formula; space group; case; functional; remark; result
Ti2TaZn6(10-10); P6/mmm; 12.6 Å film; GGA-PBEsol; -; work function 4.75 eV
CuCoSnS4; Imma; antimony replacing cobalt, 1 in 4; r2SCAN+rVV10; doubtful: the moment doesn't fit the electron count, so bands are partly filled on this k-mesh; "net spin moment of the cell 1.092 μB; largest spin moment on one atom 0.793 μB"
Cu3In(1 0 0); I4/mmm; 3.8 Å film; r²SCAN; doubtful; density of states within about 0.2 eV of the Fermi level 0.363 states/eV per atom
In2PSb; P1; neutral P-on-Sb antisite (site 2 of 2), 36-atom cell, from the pure elements; GGA-PBEsol; -; formation energy -0.10 eV
Pb2CdHgSn4Se8; P2/m; -; r²SCAN; -; density of states within about 0.4 eV of the Fermi level 0.210 states/eV per atom
TiTa2Mo6(11-20); P-31m; 7.7 Å film; GGA-PBEsol; -; work function 4.10 eV
Nb5Mo4Cu(1 1 0); P4/mmm; 9.1 Å film; r2SCAN+SOC; -; work function 4.51 eV
TaW; Fd-3m; (311) surface, 3.9 Å film; r²SCAN; -; "mean distance to the nearest neighbour 2.483 Å; distance between the film's outermost nuclei 3.188 Å; shortest distance between two atoms 2.356 Å"
carbon(1 1 1); Fd-3m; 8.2 Å film, hydrogen-capped; HSE; -; ionization potential 4.18 eV
K2PtTe2; Immm; -; PET-OMAD-S (machine-learned potential); -; volume 31.8 Å³/atom
FrTl3I4; Cmmm; Mg substituting for Tl (site 1 of 2), 1 in 12; r²SCAN; doubtful: the k-mesh, or the interpolation on it, may be too coarse; "lattice constant a 10.29 Å; lattice constant c 5.051 Å"
CaSnO3; R-3; Ti substituting for Sn, 1 in 8; PBEsol+DMFT; -; "largest lasting moment of a d shell in the paramagnet 0.013 μB; largest instantaneous moment of a d shell 1.146 μB"
CrTiTaC3; Cm; neutral tantalum vacancy (site 1 of 2), 24-atom cell, from the pure elements; GGA-PBEsol; -; formation energy 5.68 eV
Ta3Mo; I4/mmm; neutral tantalum vacancy (site 3 of 3), 32-atom cell, Mo-rich; PET-OMat-S (machine-learned potential); -; formation energy 2.45 eV
Pd3InSn2(1 0 0); Cmcm; 12.2 Å film; HISS; doubtful: it includes the strain energy of another functional's geometry; surface energy 1.10 J/m2
Ti4Nb4Rh; I4/mmm; -; GGA-PBEsol; doubtful: the cell is unstable against strain in DFT; "elastic constant C11 234.8 GPa; elastic constant C12 107.1 GPa; elastic constant C13 130.0 GPa; elastic constant C33 219.0 GPa; elastic constant C44 18.41 GPa"
NbMo4WCN5; Pm; -; PET-MAD-S 1.6 (machine-learned potential); -; formation energy -0.52 eV/atom
Pt2CoCu4; C2/m; -; r²SCAN; -; magnetic moment 0.27 μB/atom
SnSi3C; Imm2; Ge substituting for C (next to 4 Sn), 1 in 10; GGA-PBEsol; -; density of states within about 0.4 eV of the Fermi level 0.138 states/eV per atom
InAlSe2; Cc; bismuth replacing selenium (site 2 of 2), 1 in 16; GGA-PBEsol; -; substitution energy 2.19 eV
V2O3F3; P1; -; r2SCAN+rVV10; -; "calculated widest gap near the Fermi level 1.138 eV; calculated gap between filled and empty levels 0.825 eV"
UB2C; R-3m; nitrogen replacing carbon, 1 in 6; DFT-LDA; doubtful: it includes the strain energy of another functional's geometry; substitution energy -1.97 eV
calcium ruthenium trioxide; -; slab cut parallel to the (001) plane, about 8 Å thick, with Se for the outermost O; GGA-PBEsol; -; "density of states within about 0.2 eV of the Fermi level 0.669 states/eV per atom; spin polarisation near the Fermi level -0.42 %; largest spin moment on one atom 0.308 μB"
RhPdZnAl; P4mm; -; r²SCAN; -; "density of states within about 0.2 eV of the Fermi level 0.291 states/eV per atom; mean Fermi velocity 6.249 10⁵ m/s"
dihafnium selenide; P6_3/mmc; -; optB88-vdW; -; density of states within about 0.2 eV of the Fermi level 0.395 states/eV per atom
Hf3Si2; P4/mbm; Pb substituting for Hf (6-fold site), 1 in 18; r²SCAN; -; substitution energy 3.84 eV
β-tellurium monoiodide; C2/m; 2D form, 1 layer; rev-vdW-DF2; -; ionization potential 5.96 eV
ZrNiCuAl(1 1 0); F-43m; 6.5 Å film; GGA-PBEsol; -; density of states within about 0.2 eV of the Fermi level 0.727 states/eV per atom
RuPt2Al4; R-3m; silver replacing platinum, 1 in 8; r²SCAN; -; substitution energy 2.39 eV
In7HgP4As4; P1; middle pair; GGA-PBEsol; doubtful: the cell, or its vacuum, may be too small for this result; interaction energy of the pair (negative for attraction) 0.116 eV
SnGe12Si3; Pm; phosphorus replacing germanium (site 9 of 12), 1 in 24; r²SCAN; -; substitution energy 0.52 eV
Ca2Pd9Bi; P4/mmm; neutral palladium vacancy (site 3 of 4), 24-atom cell, from the pure elements; GGA-PBEsol; -; formation energy 1.32 eV